crystal & symmetry & system & theory & volume per atom [Å^3/atom] \\
\hline
FeNiAl2 & P4/mmm & - & PBEsol & 11.5 \\
KMg4Sb3 & R-3m & +2% biaxial strain parallel to (0001) & MACE-MPA-0+D3(BJ) (machine-learned potential) & 29.5 \\